Compound & Space group & Theory & ΔE_f [eV per atom] \\
\hline
Hf4GaAlC2 & P-6m2 & LDA & -0.78 \\